bixbyite Gd2O3, at 600 K | r2SCAN meta-GGA | lattice thermal conductivity: 5.0 W/(m K) | isotopically pure lattice thermal conductivity: 5.3 W/(m K) | lattice thermal conductivity in 100 nm grains: 3.4 W/(m K) | lattice thermal diffusivity: 2.0 mm²/s | isochoric heat capacity: 2.50 MJ/(m³ K) | heat capacity weighted anharmonic linewidth percent of frequency: 3.4
SrGe2O5 in P-1, free holes | HSE06 + SOC | highest power factor over relaxation time (300 K): 15 ×10¹⁰ W/(m K² s) | highest power factor over relaxation time (600 K): 20 ×10¹⁰ W/(m K² s) | highest power factor over relaxation time (900 K): 21 ×10¹⁰ W/(m K² s)
Rh2CrSn in I4/mmm | DFT (PBEsol) | resistivity at 300 K: 55.0 μΩ cm
CaAl2Si2-type BaCd2As2 in P-3m1 | r2SCAN+rVV10 | formation energy: -0.80 eV/atom
SnP3O9 in P312, electrons | HSE06 + SOC | Seebeck coefficient at 300 K (doping 1e+18 per cm³): -522 μV/K | Seebeck coefficient at 300 K (doping 1e+19 per cm³): -326 μV/K | Seebeck coefficient at 300 K (doping 1e+20 per cm³): -147 μV/K | Seebeck coefficient at 300 K (doping 1e+21 per cm³): -23 μV/K
Mn2Al3 in P4132 | r2SCAN meta-GGA | rms displacement along one axis at 298 K (Mn): 0.073 Å | rms displacement along one axis at 298 K (Al): 0.081 Å
WAl12 in Im-3 | r2SCAN meta-GGA | highest phonon frequency: 384 cm-1 | mean phonon frequency: 235 cm-1 | Debye temperature of the mean phonon frequency: 450 K | widest phonon gap: 0 cm-1 | zero point energy: 43.7 meV/atom | isochoric specific heat at 298 K: 0.570 J/(g K)
PdP2O6 in Pmna, free holes | r2SCAN + SOC (remark: The holes are so heavy that they may hop rather than move in bands, which the calculation assumes) | Seebeck coefficient at 900 K (doping 1e+18 per cm³): 844 μV/K | Seebeck coefficient at 900 K (doping 1e+19 per cm³): 646 μV/K | Seebeck coefficient at 900 K (doping 1e+20 per cm³): 448 μV/K | Seebeck coefficient at 900 K (doping 1e+21 per cm³): 247 μV/K